Co7Pt6 (space group R-3m), (11-20) surface; r2SCAN; surface energy: 2.02 J m⁻²
CaSn4Te5 (space group No. 123), (100) surface plane; r2SCAN+rVV10 (remark: perhaps lowered by a distortion); surface energy: 0.35 J m⁻²
PbBi2Te2Se2 (space group No. 62), (011) surface plane; r2SCAN+rVV10; surface energy: 0.40 J m⁻²
Ni2CrMoO8 (space group Amm2), (010) surface; r2SCAN; surface energy: 0.93 J m⁻²
Ca3Sc4O8 (space group C2/m), (111) surface; r2SCAN; surface energy: 1.18 J m⁻²
FeRu3Si4 (space group No. 166), (11-20) surface plane, spin polarisation off; r2SCAN; surface energy: 1.68 J m⁻²
Na5LiAl2F12 (space group No. 146), (01-12) surface plane; r2SCAN (remark: perhaps lowered by a distortion); surface energy: 0.54 J m⁻²
Cs4CdZnSn2 (space group No. 84), (103) surface plane; r2SCAN+rVV10 (remark: may be polar); surface energy: 0.32 J m⁻²
Zn2SnSiAs4 (space group I-42m), (114) surface; r2SCAN+rVV10 (remark: may be polar); surface energy: 0.91 J m⁻²
CuBe2BSe4 (space group No. 121), (102) surface plane; r2SCAN; surface energy: 0.48 J m⁻²
Li3InP2 (space group No. 122), (112) surface plane; r2SCAN (remark: may be polar); surface energy: 0.62 J m⁻²
LuCuO2 (space group No. 62), (101) surface plane; r2SCAN; surface energy: 0.99 J m⁻²
Mo3Ir (space group No. 223), (211) surface plane; PBEsol; surface energy: 3.14 J m⁻²
Sc2SiBSe (space group No. 194), (10-14) surface plane; r2SCAN; surface energy: 1.14 J m⁻²
Pt5P5HS5Cl2 (space group No. 9), (510) surface plane; r2SCAN; surface energy: 0.81 J m⁻²
Ta2Os4ZnSn (space group No. 123), (112) surface plane; r2SCAN; surface energy: 2.53 J m⁻²